DFT results

With SevenNet-0 (machine-learned potential), we obtain for InY2CaS in P4/mmm, tetragonal (on the lattice of CaLa2InS) a lowest Γ-point phonon frequency excluding acoustic modes (imaginary reported as negative) of -35.32 cm^-1.
Calculations on TiVRuC in P-3m1 with GGA-PBEsol yield an electronic density of states near the Fermi level (within about 0.2 eV) of 0.679 states/eV per atom, a polycrystalline shear modulus in the Voigt-Reuss-Hill approximation of 74.45 GPa, a modulus of elasticity (Hill average) of 202.9 GPa, a C11 of 417.0 GPa, a C12 of 166.4 GPa and a C13 of 150.1 GPa.